DFT results

When amorphous Sn0.9Zr0.1O2 on AlGaAs2 is calculated with dielectric-dependent PBE0 (remark: a learned potential made the glass; this method failed its lab check), the computed insulator gap is 3.485 eV. We ran r²SCAN+rVV10 on Sb₂Te(0001) deposited on MgSc₂S₄(110) (remark: this method failed a lab check: work of separation) and found that its work of separation is 0.31 J/m². We ran HSE06 with r²SCAN's spin-orbit shift on PtSe2 on WS2 and found that its computed lower sheet's gap is 2.044 eV and its computed upper sheet's gap is 1.741 eV. When Pt(111) deposited on AgTaF₆(102) is calculated with r²SCAN+rVV10, the shortest distance across is 2.35 Å and the interface dipole is -1.44 eV.